DFT results

| compound | space group | case | functional | remark | result |
|---|---|---|---|---|---|
| Ag2In2TeS3 | C2 | electron carriers | r²SCAN+SOC | The undoped crystal's own electrons and holes change the coefficient by 10 μV/K or more up to 10¹⁸ per cm³ at 900 K, and the second set's often at heavier doping and lower temperature too. Those values hang on the gap, and on giving electrons and holes the same relaxation time. r2SCAN usually makes a gap too narrow. HSE06 gives these bands a gap of 1.29 eV | Seebeck coefficient at 600 K (doping 1e+18 per cm³) -320 μV/K; Seebeck coefficient at 600 K (doping 1e+19 per cm³) -145 μV/K; Seebeck coefficient at 600 K (doping 1e+20 per cm³) -49 μV/K |
| BaBeF4 | Pnma | holes in the valence band | HSE06+SOC | The holes are so heavy that they may hop rather than move in bands, which the calculation assumes | Seebeck coefficient at 600 K (doping 1e+18 per cm³) 907 μV/K; Seebeck coefficient at 600 K (doping 1e+19 per cm³) 709 μV/K; Seebeck coefficient at 600 K (doping 1e+20 per cm³) 510 μV/K; Seebeck coefficient at 600 K (doping 1e+21 per cm³) 312 μV/K |
| BaY2Ge3O10 | P21/m | for T = 300 K | r2SCAN meta-GGA | - | cubic forces at classical thermal displacements percent of harmonic 16; four phonon percent of heat carrying phonons scattering 10; tunnelling percent of conductivity 14 |
| YAlTe3 | Ama2 | - | r²SCAN and r²SCAN+rVV10 | - | highest polar longitudinal frequency 357 cm-1 |
| La5InS8 | I-4 | - | r2SCAN meta-GGA | - | powder d 11.1 pm/V; largest d with pump and harmonic polarised alike 15.1 pm/V; Miller ratio 0.029 pm/V |
| ScInS3 | P21/m | electrons | r²SCAN+SOC | - | Seebeck coefficient at 300 K (doping 1e+18 per cm³) -589 μV/K; Seebeck coefficient at 300 K (doping 1e+19 per cm³) -393 μV/K; Seebeck coefficient at 300 K (doping 1e+20 per cm³) -209 μV/K; Seebeck coefficient at 300 K (doping 1e+21 per cm³) -73 μV/K |
| As2Te2Se | R-3m | - | r²SCAN+rVV10 and r²SCAN | - | electron Frohlich coupling 0.221; electron polaron binding 4.1 meV; electron polaron mass 0.11 m_e; hole Frohlich coupling 0.368; hole polaron binding 7.1 meV; hole polaron mass 0.29 m_e |
| Cr2P4O13 | P21/c | for T = 300 K | r²SCAN+U | - | frequency below which heat is carried in 100 nm grains (50%) 70 cm-1; frequency below which heat is carried in 100 nm grains (90%) 275 cm-1 |